{"formula": "InGaZnO4 quenched into the amorphous state at 270 K ps⁻¹", "case": "O atom (bonded to 2 In, 1 Ga and 1 Zn; to 1 In, 1 Ga and 1 Zn without the defect; 2.95 Å from the defect) at an O vacancy holding one H (charge +1; as H on metal; the missing O was bonded to 1 In and 2 Ga; nearest metals Ga at 1.8 Å, Ga at 2.0 Å, In at 2.5 Å, In at 3.2 Å and Zn at 3.2 Å)", "xc": "r²SCAN", "remark": "not checked against measurements; a learned potential made the glass; includes a lasting rearrangement of the glass; without the cell's charged background, about 0.2 eV higher per unit of positive charge; with the core hole its sign may differ", "initial-state O 1s core-level binding energy shift relative to the O average in the defect-free film [eV]": 0.78, "defect-induced initial-state shift in the O 1s binding energy of the same atom [eV]": 0.68}